Simulation summary

LiTaF6 in #148 by r2SCAN+D4 => average volume per atom 12.9 A^3/atom